alpha-quartz silica (space group P3221, no. 154), complex of a B substitutional on Si and Li in an interstitial position (B_{Si}–Li_{i}), charge 0, atom: B with 4 O at 1.44 to 1.52 Å and 1 Li at 2.42 Å, part of the defect / r²SCAN ΔSCF (remark: such values missed their lab check, which had only other elements) / B 1s core-level shift with respect to B_Si in the -1 charge state 1.36 eV / initial-state contribution to the B 1s core-level shift relative to substitutional B on the Si site in charge state -1 1.40 eV / final-state component of the B 1s CLS (vs. B_Si with q = -1) -0.04 eV
h-BN (space group P63/mmc), vacancy of B next to a vacancy of N, at the measured lattice, charge 0, atom: B with 2 N at 1.44 to 1.49 Å and 1 B at 1.94 Å, 1.3 Å from the defect / r²SCAN ΔSCF (remark: such values missed their lab check, which had only other elements) / B 1s core-level shift relative to the perfect crystal -0.28 eV / B 1s BE shift due to initial-state effects, relative to the perfect lattice 0.26 eV / final-state term of the B 1s CLS (referenced to the defect-free bulk) -0.54 eV